{"formula": "Sn8PtSr7O24", "sg": "#99", "xc": "r²SCANh", "volume [Å³ per atom]": 13.3}